First-principles data

Within r2SCAN-D4//ωB97X-D3(BJ), the gas-phase dissociative electron attachment e⁻ + CrO2Et2 → Cr(O)Et2 + O⁻ (remark: not checked against measurements; the double hybrid and the other functionals disagree) is found to have a thermodynamic threshold energy at 0 K of 4.40 eV.

An O atom (bonded to 1 Ga and 2 Zn at 1.85 to 1.99 Å) in a-GaZnO (Ga:Zn = 2:1) (defect-free, melt-quenched sample 8) was studied in r2SCAN with semicore states (remark: such values missed their lab check; a learned potential made the glass), where its C_Q(¹⁷O) equals -3.35 MHz.

Within r2SCAN+rVV10, one triplet O2 molecule in HfAl2O5 in non-crystalline form (lowest-energy site in one cell, centered 2.19 Å from the nearest atom of the pristine glass, shortest O–O contact 2.51 Å) (remark: not checked against measurements; a learned potential made the glass; the search can miss sites where the gas takes an electron or reacts) is found to have a solution energy (relative to the free gas, negative if bound) of 0.54 eV and a ZPE correction to E_sol of 0.06 eV.

Within r2SCAN+rVV10, MoS2 in P63/mmc, no. 194 (2H, uniaxial tensile stress along [10-10]) is found to have a lateral strain in the [-12-10] direction at 30% elongation of -5.1 %.

Within HISS, a N atom occupying an O lattice site in hexagonal La2O3 in P-3m1, no. 164 (overall spin moment 0 μB when the defect charge is +7, 1 μB when it is +6, metastable arrangement when it is +6) (remark: it has rearranged away from the named sites; one charge is never the lowest (negative U); an unsure charge correction; such values missed their lab check) is found to have an E_em^vert (e⁻ capture, initial q = +7) of 0.39 eV and a vertical electron photoionization energy of the defect in charge state +6 of 2.87 eV.

a single Pt adatom on Ni(111) under 1.5% of biaxial compression was studied in transition-state theory on r2SCAN+rVV10 with RPBE's prefactor (remark: not checked against measurements), where its surface-diffusion hop rate per path, lowest-barrier direction, 25 °C equals 2.9e+10 s⁻¹ and its surface-diffusion hop rate per path, lowest-barrier direction, 100 °C equals 6.3e+10 s⁻¹.

Within transition-state theory with Eckart tunneling on r2SCAN-D4//ωB97X-D3(BJ), the gas-phase protolysis MoO2(acac)2 + HN(CH3)2 → MoO2(N(CH3)2)(acac) + Hacac (Hacac: acetylacetone (enol), acac: acetylacetonate) (remark: the same calculation in ωB97M-V missed its lab check on rates) is found to have a log₁₀ of the second-order rate constant (cm³ molecule⁻¹ s⁻¹) in the infinite-pressure limit at 100 °C of -17.4, a log₁₀ of the second-order rate constant (cm³ molecule⁻¹ s⁻¹) in the infinite-pressure limit at 200 °C of -16.9, a log₁₀ of the second-order rate constant (cm³ molecule⁻¹ s⁻¹) in the infinite-pressure limit at 300 °C of -16.6 and a log₁₀ of the second-order rate constant (cm³ molecule⁻¹ s⁻¹) in the infinite-pressure limit at 400 °C of -16.4.

Within r2SCAN+rVV10, the reaction CH4(g) + H* → CH3* + H2(g) (exchange with a surface group; the two bonds swap partners) at a surface Si atom on SiC (4H polytype, (11-20) face, H-covered) (A_cell = 1.07 nm²) (remark: not checked against measurements) is found to have an E_ads before reaction (negative = bound) of -0.13 eV, a ΔE from infinitely separated reactants to infinitely separated products of 0.30 eV, a net energy change for adsorption plus surface reaction, starting from separated reactants and excluding product desorption of 0.26 eV and a desorption energy E_des of the gaseous product of 0.04 eV.

the reactant adduct in the vapor-phase protolysis step Ti(OH)3Cl + H2O → Ti(OH)4 + HCl (in the singlet electronic state) was studied in r2SCAN-D4//ωB97X-D3(BJ) (remark: not checked against measurements), where its H − H(separated reactants) at 298 K equals -39.6 kJ mol⁻¹.

Within RPBE//r2SCAN+rVV10, the reaction I(g) → I(surface) on clean Ir(100) surface after uptake of 0.9 I atoms/nm² (1.18 nm² slab cell) (remark: r2SCAN+rVV10 missed its lab check) is found to have a mean energy of reaction for building up this coverage from zero of -2.79 eV.

Within LC-ωPBE-D3(BJ)/SMD//B3LYP-D4, aqueous-phase rupture of the Si–O linkage by H3PO4 in tin silicate modeled as the cluster SiF3-OSn(OH)3 (explicit solvation by 3 further H2O, 1 mol dm⁻³ etchant, associative mechanism as an alternative to the lowest route found) (remark: this method missed its lab check; the metal has fewer neighbors than in many solids, so may react far more easily than its film; the metal may hold too few waters; forms with a further bridge, which can be much lower, were left out) is found to have a largest free energy barrier at 25 °C measured from the reactants or any preceding minimum of 51.9 kJ mol⁻¹.

Within rev-vdW-DF2//r2SCAN+rVV10, the etch step (*N)2(*NH)SiH + HF(g) + NH3(g) → (*N)2(*NH)SiF + H2(g) + NH3(g) (HF replacing H, with NH3 as the proton's relay) on β-Si3N4(0001) with 6.0 Si-H and 6.0 NH per nm² (A_cell = 1.50 nm²) (remark: r2SCAN+rVV10 missed its lab check on barriers; a higher saddle may lie on the way; the saddle covers only part of the step) is found to have an intrinsic activation barrier (referenced to the adsorbed reactants) of 1.41 eV, a barrier height relative to the separated reactants of 0.29 eV and a reverse barrier from the adsorbed products of 2.12 eV.

The etch reaction ScF3(s) + iPrOH(g) → ScF2(OiPr)(g) + HF(g) of ScF3 bulk in Pm-3m was studied in RPBE//r2SCAN+rVV10 (remark: only r2SCAN+rVV10 has a lab check's verdict), where its overall energy of reaction per atom etched equals 3.01 eV.

Within HSE06, a Ti atom occupying a Hf lattice site in ordered Hf0.5Zr0.5O2 in Pc, no. 7 (net spin moment: 0 μB for charge 0, 1 μB for charge -1) (remark: the host also self-traps holes; such barriers missed their lab check, and real ones can be far lower) is found to have a classical activation energy for hole capture at charge -1, from the CC diagram of 2.23 eV and a Marcus barrier for hole capture in charge state -1 of 1.55 eV.

Within r²SCAN, a pair of substitutional Co and F atoms on the Cu sublattice of Cu in Fm-3m, no. 225 (108-site cell, d = 4.05 Å (sites 3.57 Å apart), no host neighbours in common) (remark: this method missed its lab check on indium's pairs in Cu and Ag; a lower filling of the d orbitals may be missing) is found to have a binding energy (positive for attraction) of -0.037 eV.

Within r2SCAN+rVV10, SiH3NMe2 adsorbate on the bare Ag(111) surface (molecularly adsorbed at 0.87 per nm²) is found to have an E_def(surface) of 0.02 eV, an E_def(adsorbate) of 0.06 eV, an interaction energy of the deformed adsorbate and surface of -0.90 eV and a nonlocal vdW term of the adsorption energy of -0.46 eV.

Within rev-vdW-DF2 on r2SCAN+rVV10 geometries, one Zr atom on free-standing graphene with a single C vacancy whose 3 rim atoms are replaced by N (remark: not checked against measurements; leaving the opening costs more) is found to have a permeation barrier across the sheet, referenced to the lowest-energy site of 1.90 eV.

Si2H6 adsorbed on Si/Ti-terminated Ti5Si3(0001) was studied in r2SCAN+rVV10//rev-vdW-DF2 (remark: the same calculation in rev-vdW-DF2 missed its lab check; run without spin, with rev-vdW-DF2's change with spin added; the program warned about an electronic state), where its adsorption energy E_ads (negative = bound) equals -2.66 eV and its formation energy w.r.t. SiH4(g) + H2(g) equals -2.54 eV.

An I atom (in H2IO3Si; bonded to Si; accepting an H bond from O) of the adsorbed product of the step O-SiH2I* + O3 → O-SiHI(OOOH)* (earlier: SiH2I2 binds at O-H and loses I as HI) on hydroxylated α-cristobalite SiO2(101) (single silanols, 4.9 OH/nm²) (areal coverage of 0.61 per square nanometer) was studied in PBEsol ΔSCF on r2SCAN+rVV10 geometries (remark: not checked against measurements; the product may have lower forms), where its chemical shift ΔE_b of the iodine 3d5/2 binding energy relative to iodine bonded to silicon in SiH2I2 vapour equals -0.16 eV.

A Sc atom occupying a Sn lattice site in tetragonal rutile SnO2 (net spin moment: 1 μB for charge 0, 0 μB for charge -1) was studied in HISS + one-dimensional multiphonon theory with HSE06 coupling (remark: the carrier changes its orbital on the way; from an extrapolated curve; near or past the s-wave limit, so it only shows fast capture; such values missed their lab check badly, and real capture can be far faster), where its hole trapping cross-section at room temperature, direct multiphonon mechanism, trap charge -1 before capture equals 1.8e-12 cm².

Within LAK on r2SCAN geometries, an O atom (bonded to 1 In and 2 Ga; 3.22 Å from the defect) at an O vacancy holding one H (charge -1; as H on metal; the missing O was bonded to 3 Ga; nearest metals Ga at 1.6 Å, In at 2.2 Å, Ga at 2.3 Å, Ga at 2.9 Å and Ga at 3.4 Å) in a-InGaO (In:Ga = 1:2) (remark: such values missed their lab check; a learned potential made the glass; metals trap two of the electrons, and in HSE06 such forms are almost never as stable as charge +1) is found to have a C_Q(¹⁷O) of 3.88 MHz.

Within HSE06, an Ag atom occupying a Zn lattice site next to a Sn atom occupying a Zn lattice site in B4 ZnO (charge +2, spin 1/2, about C1 symmetry, nucleus: O with 2 Zn at 1.95 to 1.99 Å, 1 Ag at 2.08 Å and 1 Sn at 2.15 Å, 2.08 Å from the atom with the most spin) is found to have a ¹⁷O isotropic hyperfine coupling constant of -14.6 MHz, a ¹⁷O anisotropic HFCC A_aniso (A∥ = A_iso + 2A_aniso) of -14.4 MHz, a ¹⁷O quadrupolar coupling constant C_Q of -0.72 MHz, an EFG asymmetry parameter η of 0.88, a spin-up minus spin-down electron count in the atom's Voronoi cell of 0.083 electrons and a s-orbital spin population in the atom's PAW sphere of 0.002 electrons.

Within LAK with a full core hole on r2SCAN geometries, an O atom (neighbours Zn at 1.93 Å (which has 4 O), In at 2.11 Å (6 O), In at 2.15 Å (5 O), In at 2.53 Å (4 O); 3.1 Å from the defect) at an O vacancy (charge 0; the missing O was bonded to 4 In; nearest metals In at 1.8 Å, In at 2.1 Å, In at 2.2 Å, In at 2.8 Å and In at 3.5 Å) in amorphous In-Ga-Zn-O (In:Ga:Zn = 4:1:1) (spectrum broadened by 1 eV, photon energies calibrated using the experimental ZnO peak) (remark: not checked against measurements; a learned potential made the glass; includes a lasting rearrangement of the glass) is found to have an oxygen K-edge photoabsorption cross section at peak 1 of 4 of 0.99 Mb, a maximum cross-section σ_max of O K-edge absorption peak 2 of 4 of 0.69 Mb, an absolute height of the 3rd of 4 oxygen K-edge absorption peaks of 0.60 Mb and an oxygen K-edge X-ray absorption cross section at peak 4 of 4 of 0.37 Mb.

An O atom (bonded to 3 Ga at 1.87 to 1.92 Å) in a-GaZnO (Ga:Zn = 5:1) (defect-free, melt-quenched sample 8) was studied in LAK on r2SCAN geometries (remark: such values missed their lab check; a learned potential made the glass), where its C_Q(¹⁷O) equals 5.57 MHz.

Interstitial W in zinc-blende GaAs in F-43m (neutral) was studied in r2SCAN + T-matrix (remark: not checked against measurements), where its lowest resonant phonon-scattering frequency, sharp or broad, from the scattering phase shifts equals 1.8 THz.

Within ωB97M-V//r2SCAN+rVV10, the reaction Ga* + 3 F* + 2 HNMe2(g) → Ga vacancy + GaF(NMe2)2(g) + 2 HF(g) at a top Ga atom (originally bonded to 6 F) on hexacoordinate site on the (01-12) face of GaF3 (2.01 nm² slab cell) (remark: r2SCAN+rVV10 missed its lab check on which materials etch) is found to have an overall energy of reaction per atom etched of 5.11 eV.

Within PBEsol ΔSCF on r2SCAN+rVV10 geometries, an O atom (in C6H15O3Ti; bonded to C and Ti; one of 2 alike) of the adsorbed product of the step O-H* + Ti(OEt)4 → O-Ti(OEt)3* + EtOH on hydroxylated anatase TiO2(001), with 4.7 terminal OH per nm² (coverage 0.78 per nm²) (remark: its lab check passed, but had no case like this; the real surface's full reconstruction is left out; the product may have lower forms) is found to have an O 1s BE (vs. E_vac of the adsorbate-free surface, one-point calibration to experiment) of 536.87 eV and a binding energy offset of the oxygen 1s photoemission peak from the substrate's own peak of 1.19 eV.

Within PBEsol on r2SCAN geometries, Sn on W's site in amorphous W50Si20N30 (mean over sites) (remark: not checked against measurements; a learned potential made the glass; only 1 site gave a value; sites were chosen for an easy hop of the host's atom) is found to have a defect-pair binding energy with a neighbouring V_W (positive: attractive, negative: repulsive) of 0.59 eV, an E_m into a neighbouring V_W of 0.62 eV and an activation energy of the vacancy hop relative to that of W itself (difference in barriers minus vacancy binding) of -1.89 eV.

the SiCl(CH2)(CH3)2 + HBr abstraction channel of the gas-phase Br + SiCl(CH3)3 reaction was studied in ωB97M-V//ωB97X-D3(BJ), where its ΔH_r(T = 298 K) equals 68.1 kJ mol⁻¹, its Gibbs free energy of the products relative to the reactants at 100 °C and 1 bar equals 52.8 kJ mol⁻¹, its Gibbs free energy of the products relative to the reactants at 200 °C and 1 bar equals 48.6 kJ mol⁻¹, its Gibbs free energy of the products relative to the reactants at 300 °C and 1 bar equals 44.4 kJ mol⁻¹ and its Gibbs free energy of the products relative to the reactants at 400 °C and 1 bar equals 40.2 kJ mol⁻¹.

Within BEEF-vdW on rev-vdW-DF2 geometries, an ordered monolayer of the amine C6H7N (R-NH2 → RNH2*, R = phenyl) on clean Re(0001) (coverage 3.81 molecules nm⁻², 2 per surface cell) (remark: not checked against measurements) is found to have a work function of the unfunctionalized surface of 5.23 eV.

Within HISS, Bi on Si's site next to interstitial Ni in diamond cubic Si in Fd-3m (net spin 0 μB at charge +1 and 1 μB at charge 0) (remark: the pair isn't bound at some charges; depends on the cell's size; such barriers missed their lab check, and real ones can be far lower) is found to have a classical electron capture barrier at charge +1 from the configuration coordinate diagram of 0.07 eV and a Marcus barrier for electron capture in charge state +1 of 0.03 eV.

An O atom (neighbours Ga at 1.86 Å (which has 3 O), Ga at 1.88 Å (5 O), Zn at 1.92 Å (5 O); 2.76 Å from the defect) at an O vacancy holding one H (charge -1; as H on metal; the missing O was bonded to 1 In, 2 Ga and 1 Zn; nearest metals Ga at 1.5 Å, Zn at 1.7 Å, In at 2.4 Å, Ga at 2.5 Å and Ga at 2.9 Å) in am-InGaZnO4 was studied in r²SCAN (remark: not checked against measurements; a learned potential made the glass; it may ionize in a larger cell; metals trap two of the electrons, and in HSE06 such forms are almost never as stable as charge +1; without the cell's charged background, about 0.2 eV higher per unit of positive charge; with the core hole its sign may differ), where its initial-state chemical shift of the O 1s binding energy from its mean in the defect-free film equals -0.38 eV and its initial-state O 1s core-level shift (CLS) from the same atom's binding energy in the pristine structure equals -0.55 eV.